Calculated properties

We ran r2SCAN+rVV10 on AgAlTeSe in I212121 (at 300 K) and found that its frequency below which heat is carried in 100 nm grains (50%) is 36 cm-1 and its frequency below which heat is carried in 100 nm grains (90%) is 132 cm-1.
When Ba4MnO12Sn3 in Im-3m (T/K = 300) is calculated with r2SCAN+U, the cubic forces at classical thermal displacements percent of harmonic is 16 and the four phonon percent of heat carrying phonons scattering is 8.
We ran r2SCAN+U on Mn2O5Sc in Pbam (remark: has imaginary modes) and found that its most imaginary phonon frequency is -58 cm-1, its highest phonon frequency is 750 cm-1 and its highest longitudinal phonon frequency at gamma is 749 cm-1.
We ran DFT-r2SCAN on Cs2ZnOs(CN)6 in Fm-3m (remark: has imaginary modes) and found that its most imaginary phonon frequency is -38 cm-1 and its highest phonon frequency is 2212 cm-1.
When BiTiNbO6 in P1 is calculated with DFT-r2SCAN, the refractive indices for light polarised (at θ = 67° from z and φ = −51° from x) is 2.284, the refractive indices for light polarised (at θ = 26° from z and φ = 97° from x) is 2.341 and the refractive indices for light polarised (at θ = 78° from z and φ = −146° from x) is 2.398.
We ran r2SCAN + spin-orbit coupling on mobile electrons in Hf3O12Sr4Zr in P-1 and found that its highest power factor over relaxation time (300 K) is 9.3 ×10¹⁰ W/(m K² s), its highest power factor over relaxation time (600 K) is 32 ×10¹⁰ W/(m K² s) and its highest power factor over relaxation time (900 K) is 59 ×10¹⁰ W/(m K² s).
We ran DFT-r2SCAN on wurtzite BeTe in P63mc (at 600 K) and found that its median free path (heat carriers) is 68 nm, its median speed (heat carriers) is 2.2 km/s and its median lifetime (heat carriers) is 33 ps.
We ran r2SCAN+rVV10 and r2SCAN on GaPSe4 in P2_1/c and found that its strongest infrared line is 408 cm-1, its strongest infrared line's intensity is 186 km/mol, its total infrared intensity is 990 km/mol and its highest polar longitudinal frequency is 475 cm-1.